r²SCAN gives Fe2 Se3 in Cmc2$_{1}$ a density ρ of 4.72 g/cm^3 and a cohesive energy (E$_{coh}$) of 3.69 eV per atom.
r²SCAN predicts that O3 Sr1 Zr1 in P6$_{3}$/mmc has a density ρ of 4.80 g/cm^3, an energy relative to the most stable decomposition products of 284 meV/atom and a cohesive energy (E$_{coh}$) of 6.51 eV per atom. In experiments on O3 Sr1 Zr1 (Pnma), the density is 5.45 g/cm³.
r²SCAN predicts that Mg6 O8 Si1 in Fm$\bar{3}$m has a density ρ of 3.50 g/cm^3, an energy relative to the most stable decomposition products of 45 meV/atom and a cohesive energy (E$_{coh}$) of 5.49 eV per atom.
r²SCAN gives Ge1 Pd3 in Cmcm a density ρ of 10.15 g/cm^3, a cohesive energy (E$_{coh}$) of 4.44 eV per atom and a N(E$_{F}$) of 0.291 per eV per atom.
r²SCAN+rVV10 predicts that S2 Se1 Ti2 in C2/m has a density ρ of 4.36 g/cm^3, an energy relative to the most stable decomposition products of 9 meV/atom, a cohesive energy (E$_{coh}$) of 5.30 eV per atom and a N(E$_{F}$) of 0.46 per eV per atom.
r²SCAN gives Co1 Pd2 Zn3 in P4/mmm a density ρ of 9.77 g/cm^3, a cohesive energy (E$_{coh}$) of 3.26 eV per atom and a N(E$_{F}$) of 0.345 per eV per atom.
r²SCAN gives Ga1 W5 in P4/nmm (treated as non-magnetic) a density ρ of 17.46 g/cm^3, a cohesive energy (E$_{coh}$) of 7.06 eV per atom and a N(E$_{F}$) of 0.439 per eV per atom.
r²SCAN+rVV10 gives Au1 Cr1 Sn1 Te5 in P2/m a density ρ of 7.31 g/cm^3, an energy relative to the most stable decomposition products of 14 meV/atom, a cohesive energy (E$_{coh}$) of 3.19 eV per atom and a N(E$_{F}$) of 0.26 per eV per atom.
r²SCAN predicts that Co1 Fe1 Si4 in P4/mmm (treated as non-magnetic) has a density ρ of 4.98 g/cm^3, a cohesive energy (E$_{coh}$) of 4.91 eV per atom and a N(E$_{F}$) of 0.61 per eV per atom.
r²SCAN+rVV10 predicts that 3R-CaGe2 in R-3m has a density ρ of 4.35 g/cm^3, an energy relative to the most stable decomposition products of -46 meV/atom, a cohesive energy (E$_{coh}$) of 4.02 eV per atom and a N(E$_{F}$) of 0.15 per eV per atom.
r²SCAN+rVV10 gives C1 O6 Sn1 Zn2 in P1 a density ρ of 5.63 g/cm^3, an energy relative to the most stable decomposition products of 69 meV/atom and a cohesive energy (E$_{coh}$) of 4.83 eV per atom.
r²SCAN predicts that F6 Nb1 Zn1 in P$\bar{1}$ has a density ρ of 4.14 g/cm^3, an energy relative to the most stable decomposition products of 33 meV/atom and a cohesive energy (E$_{coh}$) of 4.63 eV per atom.
r²SCAN+rVV10 gives C1 O2 Ti2 in C2/m a density ρ of 4.63 g/cm^3, an energy relative to the most stable decomposition products of 124 meV/atom, a cohesive energy (E$_{coh}$) of 6.98 eV per atom and a N(E$_{F}$) of 0.31 per eV per atom.
r²SCAN+rVV10 predicts that Al1 Cd4 P1 Te4 in P2$_{1}$ has a density ρ of 5.44 g/cm^3, an energy relative to the most stable decomposition products of 59 meV/atom and a cohesive energy (E$_{coh}$) of 2.76 eV per atom.
r²SCAN gives O5 Pd2 Si1 Zn1 in P2/m a density ρ of 5.78 g/cm^3, an energy relative to the most stable decomposition products of 118 meV/atom, a cohesive energy (E$_{coh}$) of 4.70 eV per atom and a N(E$_{F}$) of 0.05 per eV per atom.
r²SCAN+rVV10 predicts that La1 P2 V1 in P4/nmm has a density ρ of 5.40 g/cm^3, an energy relative to the most stable decomposition products of 186 meV/atom, a cohesive energy (E$_{coh}$) of 5.25 eV per atom and a N(E$_{F}$) of 0.21 per eV per atom.
PBEsol predicts that TiMo4Fe3 in R-3m has a density ρ of 9.16 g/cm^3 and a N(E$_{F}$) of 0.91 per eV per atom.
r²SCAN+U predicts that F6 Ni2 Pt1 in P4$_{2}$/mnm has a density ρ of 6.37 g/cm^3 and an energy relative to the most stable decomposition products of 174 meV/atom.
r²SCAN predicts that Ca5 Ge1 P2 in I4/mcm has a density ρ of 2.66 g/cm^3, a cohesive energy (E$_{coh}$) of 3.68 eV per atom and a N(E$_{F}$) of 0.062 per eV per atom.
r²SCAN gives Ag1 As1 Se2 in R$\bar{3}$m a density ρ of 6.60 g/cm^3, an energy relative to the most stable decomposition products of 69 meV/atom and a cohesive energy (E$_{coh}$) of 2.78 eV per atom.
r²SCAN gives ZnGaAsPo in R3m a density ρ of 6.46 g/cm^3, an energy relative to the most stable decomposition products of 81 meV/atom, a cohesive energy (E$_{coh}$) of 2.64 eV per atom and a N(E$_{F}$) of 0.01 per eV per atom.
r²SCAN predicts that Y3HfPt4PbBi3 in P-4m2 has a density ρ of 11.70 g/cm^3, an energy relative to the most stable decomposition products of 18 meV/atom, a cohesive energy (E$_{coh}$) of 5.32 eV per atom and a N(E$_{F}$) of 0.01 per eV per atom.
r²SCAN+rVV10 gives SbBSeS3 in P-1 a density ρ of 3.64 g/cm^3, an energy relative to the most stable decomposition products of 56 meV/atom and a cohesive energy (E$_{coh}$) of 3.80 eV per atom.
r²SCAN predicts that B1 Cu2 Nb2 in P$\bar{1}$ has a density ρ of 8.38 g/cm^3, a cohesive energy (E$_{coh}$) of 5.67 eV per atom and a N(E$_{F}$) of 0.415 per eV per atom.
r²SCAN predicts that Al2 Mo1 O6 in Pbcn has a density ρ of 4.69 g/cm^3, an energy relative to the most stable decomposition products of 77 meV/atom and a cohesive energy (E$_{coh}$) of 6.02 eV per atom.
r²SCAN gives Sc1 Sn1 in I4$_{1}$/amd (treated as non-magnetic) a density ρ of 6.00 g/cm^3, a cohesive energy (E$_{coh}$) of 4.34 eV per atom and a N(E$_{F}$) of 0.271 per eV per atom.
r²SCAN predicts that Ca3AlAs3 in P63/m has a density ρ of 3.15 g/cm^3, an energy relative to the most stable decomposition products of 97 meV/atom and a cohesive energy (E$_{coh}$) of 3.81 eV per atom.
r²SCAN predicts that Ag4 O5 Te1 in C2/c has a density ρ of 7.75 g/cm^3, an energy relative to the most stable decomposition products of 10 meV/atom and a cohesive energy (E$_{coh}$) of 3.34 eV per atom.
r²SCAN predicts that Ge3 Nb1 in P$\bar{1}$ has a density ρ of 7.15 g/cm^3, an energy relative to the most stable decomposition products of 93 meV/atom, a cohesive energy (E$_{coh}$) of 4.67 eV per atom and a N(E$_{F}$) of 0.33 per eV per atom.
r²SCAN gives Ca1 Ga2 Mg2 N4 in Cm a density ρ of 4.20 g/cm^3, an energy relative to the most stable decomposition products of 14 meV/atom and a cohesive energy (E$_{coh}$) of 4.20 eV per atom.
r²SCAN gives C1 N2 Ti2 V1 in R3m a density ρ of 5.50 g/cm^3, an energy relative to the most stable decomposition products of 108 meV/atom, a cohesive energy (E$_{coh}$) of 6.59 eV per atom and a N(E$_{F}$) of 0.48 per eV per atom.
r²SCAN gives Ba1 Be1 O2 in Cmce a density ρ of 5.69 g/cm^3, an energy relative to the most stable decomposition products of -8 meV/atom and a cohesive energy (E$_{coh}$) of 5.80 eV per atom.